DFT results

At the optB88-vdW//r2SCAN+rVV10 level, tricarbonyl(2,3-dimethylbutadiene)ruthenium adsorbed on methylated a-SiO₂ representing SiOCH, with surface densities of 2.8 nm⁻² for Si-CH₃ and 1.4 nm⁻² for OH (1.45 nm² of surface per supercell) (remark: not checked against measurements; one patch of a glass that a learned potential made; the slab may have a lower form) shows an E_ads of the molecule (negative = bound) of -0.89 eV. According to optB88-vdW//r2SCAN+rVV10, Mo(CO)6 adsorbed on a full inhibitor layer of butanethiol (bound by BuSH → C4H9S* + ½ H2; 5.9 per nm²) on Mo (110), bare (1.54 nm² of surface per supercell) (remark: not checked against measurements) has an E_ads of the molecule (negative = bound) of -0.49 eV. At the rev-vdW-DF2//r2SCAN+rVV10 level, HfCl4 adsorbed on a full inhibitor layer of ethanethiol (bound by EtSH → C2H5S* + ½ H2; 6.1 per nm²) on Cu (111), bare (1.48 nm² of surface per supercell) (remark: not checked against measurements) shows an E_ads of the molecule (negative = bound) of -0.27 eV. At the r2SCAN+rVV10 level, tricarbonyl(trimethylenemethane)ruthenium adsorbed on a full inhibitor layer of bis(dimethylamino)dimethylsilane (bound by SiMe2(NMe2)2 + H* → SiC4H12N* + C2H7N; 3.1 per nm²), less one molecule per cell, on amorphous Ta2O5 with 4.7 OH per nm² (1.27 nm² cell) (remark: not checked against measurements; one patch of a glass that a learned potential made; the slab has a lower form) shows an E_ads of the molecule (negative = bound) of -0.53 eV. At the rev-vdW-DF2//r2SCAN+rVV10 level, H2O adsorbed on a full inhibitor layer of benzenethiol (bound by PhSH + NH2* → C6H5S* + NH3; 3.4 per nm²) on amorphous Si₃N₄, surface groups: 4.3 NH₂/nm² + 4.3 NH/nm² (1.16 nm² of surface per supercell) (remark: r2SCAN+rVV10 missed its lab check on layers' densities and losses; one patch of a glass that a learned potential made; the slab has a lower form) shows an E_ads of the molecule (negative = bound) of -0.29 eV. At the r2SCAN+rVV10 level, tricarbonyl(1,3-cyclohexadiene)ruthenium adsorbed on a full inhibitor layer of acetic acid (bound by AcOH → C2H3O2* + ½ H2; 7.6 per nm²) on Ru (0001), bare (1.57 nm² of surface per supercell) (remark: not checked against measurements) shows an E_ads of the molecule (negative = bound) of -0.46 eV. According to r2SCAN+rVV10, MoO2Br2 adsorbed on a full inhibitor layer of acetic acid (bound by AcOH + OH* → C2H3O2* + H2O; 5.4 per nm²) on a-Al₂O₃ with a surface OH coverage of 7.2 per nm² (1.11 nm² of surface per supercell) (remark: not checked against measurements; one patch of a glass that a learned potential made; the reference layer relaxed to a lower form; the slab has a lower form) has an E_ads of the molecule (negative = bound) of -0.94 eV. According to rev-vdW-DF2//r2SCAN+rVV10, tetraisopropoxohafnium adsorbed on a full inhibitor layer of butanethiol (bound by BuSH → C4H9* + S* + ½ H2; 2.7 per nm²) on W (110), bare (1.48 nm² of surface per supercell) (remark: not checked against measurements; its electronic state is in doubt) has an E_ads of the molecule (negative = bound) of -0.91 eV. According to optB88-vdW//r2SCAN+rVV10, tetrakis(ethylmethylamido)hafnium adsorbed on a full inhibitor layer of aniline (bound by aniline + OH* → C6H6N* + H2O; 4.2 per nm²) on a-HfO₂ with a surface OH coverage of 6.7 per nm² (1.19 nm² of surface per supercell) (remark: not checked against measurements; crowded by its periodic images; one patch of a glass that a learned potential made) has an E_ads of the molecule (negative = bound) of -1.13 eV. At the rev-vdW-DF2//r2SCAN+rVV10 level, MoO2Cl2 adsorbed on a full inhibitor layer of thiophene (bound by thiophene → C4H3S* + ½ H2; 3.9 per nm²), less one molecule per cell, on bare TiN(100) (1.78 nm² cell) (remark: not checked against measurements; its electronic state is in doubt) shows an E_ads of the molecule (negative = bound) of -3.69 eV. At the HSE06-D3(BJ)//r2SCAN+rVV10 level, HfCl4 adsorbed on a full inhibitor layer of 3-hexyne (bound by hexyne + H* → C6H11*; 2.7 per nm²) on a-TiO₂ with a surface OH coverage of 4.1 per nm² (1.46 nm² of surface per supercell) (remark: not checked against measurements; one patch of a glass that a learned potential made) shows an E_ads of the molecule (negative = bound) of -2.11 eV. According to rev-vdW-DF2//r2SCAN+rVV10, MoCl5 adsorbed on a full inhibitor layer of aniline (bound by aniline → aniline*; 1.8 per nm²), less one molecule per cell, on Pt (111), bare (1.67 nm² of surface per supercell) (remark: not checked against measurements) has an E_ads of the molecule (negative = bound) of -2.96 eV. At the r2SCAN+rVV10 level, tricarbonyl(trimethylenemethane)ruthenium adsorbed on a full inhibitor layer of aniline (bound by aniline + OH* → C6H6N* + H2O; 3.8 per nm²) on disordered RuO₂ on Ru(0001) with an OH density of 3.8 nm⁻² (ruthenium native-oxide model) (1.57 nm² of surface per supercell) (remark: not checked against measurements; one patch of a glass that a learned potential made) shows an E_ads of the molecule (negative = bound) of -0.53 eV. At the rev-vdW-DF2//r2SCAN+rVV10 level, H2O adsorbed on a full inhibitor layer of acetylacetone (enol) (bound by Hacac + OH* → C5H7O2* + H2O; 2.8 per nm²) on Cu₂O(100) with bridging OH at an areal density of 5.6/nm², standing in for copper's native oxide (1.43 nm² of surface per supercell) (remark: r2SCAN+rVV10 missed its lab check on layers' densities and losses) shows an E_ads of the molecule (negative = bound) of -0.44 eV. According to r2SCAN+rVV10, pyridine adsorbed on amorphous MoO₃ with an OH density of 4.1 nm⁻², as a model of native Mo oxide (1.46 nm² of surface per supercell) (remark: not checked against measurements; one patch of a glass that a learned potential made) has an E_ads of the molecule (negative = bound) of -0.90 eV. At the RPBE//r2SCAN+rVV10 level, bis(cyclopentadienyl)cobalt adsorbed on bare Co(0001) (0.84 nm² cell) (remark: not checked against measurements; crowded by its periodic images; the adsorbed molecule has a nearly broken bond) shows an E_ads of the molecule (negative = bound) of 0.95 eV.